* In6Ga2As5Sb3 (Pm), Te substituting for As (site 3 of 5), 1 in 10: OFR2 (remark: doubtful: it includes the strain energy of another functional's geometry) substitution energy 0.29 eV
* (001)-oriented TaNbGe surface (Pnma), film thickness 4.2 Å: r²SCAN work function 4.49 eV
* InGa3N2As2 (Cmm2): HSE06 density of states within about 0.4 eV of the Fermi level 0.083 states/eV per atom
* AgCu6In (P-6m2), neutral Cu vacancy (site 2 of 2), 24-atom cell: HSE06 density of states within about 0.4 eV of the Fermi level 0.220 states/eV per atom
* (010)-oriented Li₂TlCl₃ surface (Immm), film thickness 7.7 Å: mBEEF (remark: doubtful: it includes the strain energy of another functional's geometry) surface energy 0.15 J/m²
* Ti₄C₂AsP (P6̄m2), point defect C_As⁰, relative to the pure elements, supercell of 32 atoms: PET-OMAD-S (machine-learned potential) defect formation energy 2.86 eV
* Al₄GaN₃As₂ (P1): PBEsol (remark: doubtful) hole mass (harmonic mean over directions) 1.430 m_e
* Mg₆Ga₅N (R3̄c), point defect Si_Ga (10-fold site), on 1 of 10 sublattice sites: PBEsol density of states within about 0.4 eV of the Fermi level 0.297 states/eV per atom